compound, functional, remark, result
O-terminated diamond(001)/V3Sb interface, r2SCAN, -, interface energy per unit area -2.35 J m⁻²
tetragonal SrO2(001) covered by hexagonal Ru(0001), r²SCAN+rVV10, -, shortest nearest-neighbour distance across the interface 1.95 angstrom; interfacial dipole -0.04 eV
AlGaN2(000-1)/TiAl interface, r²SCAN with HSE06 band edges, this method failed its lab check, electron Schottky barrier 1.08 eV; hole Schottky barrier 3.10 eV
NaTa0.5Nb0.5O3/La0.5Bi0.5InO3 heterojunction on a (001) BaTiO3 substrate, a dielectric-dependent hybrid+SOC, this method failed a lab check: barrier for electrons, conduction band offset ΔEc (positive if lower in NaTa0.5Nb0.5O3) 1.047 eV
H-terminated diamond(110)/GdB6 interface, r2SCAN, -, interface energy per unit area 0.73 J m⁻²
"crystalline Mo3Pb deposited on Al2O3, with 2 interfacial O atoms per nm²", r²SCAN with HSE06 band edges, a learned potential made the glass; doubtful, hole Schottky barrier 4.187 eV
film of Pt(111) on Ti-ended PbTiO3(100) (tetragonal perovskite type), r²SCAN+rVV10, -, equilibrium interface separation deq 2.21 angstrom
"Si(111)/BaSi interface, with Se segregated at the interface", r2SCAN, -, interface energy per unit area -0.23 J m⁻²
amorphous Si1O1.45N0.36 on Ga2AsP, r²SCAN with hybrid band edges, a learned potential made the glass; this method failed its lab check, electron barrier height 3.496 eV; hole barrier height 2.09 eV
AlGaN2(0001)/LaPd3 interface, r2SCAN, -, interface energy per unit area 1.26 J m⁻²
cubic CdS(110) covered by cubic PbSe(100), r²SCAN+rVV10, -, W_sep 0.39 J m⁻²; shortest nearest-neighbour distance across the interface 2.86 angstrom; interfacial dipole -0.77 eV
γ-Bi2MoO6(110) covered by orthorhombic Sr2Sn(001), r²SCAN+rVV10, -, W_sep 1.89 J m⁻²; shortest nearest-neighbour distance across the interface 2.39 angstrom; interfacial dipole -1.23 eV
In3La on amorphous HfO2, r2SCAN, a learned potential made the glass, vacuum WF of the gate electrode with the dielectric removed 2.796 eV; ideal work of separation with unrelaxed surfaces 1.727 J m⁻²
Fm-3m Th(100) on P63mc ZnS(10-10) [4H polytype], r²SCAN+rVV10 with HSE06 band edges, this method failed a lab check: a barrier's change between two metals on one substrate, electron Schottky barrier 0.80 eV; hole Schottky barrier 2.64 eV
cubic SrS(100)/orthorhombic Sc2Te3(001) junction, r²SCAN+rVV10 with HSE06 band edges, -, valence band offset ΔEv (positive if lower in Sc2Te3) -1.91 eV; conduction band offset ΔEc (positive if lower in Sc2Te3) 1.18 eV
Be0.9Mg0.1O gate dielectric on 4H-SiC, dielectric-dependent PBE0, a learned potential made the glass, computed forbidden gap width of the dielectric 7.917 eV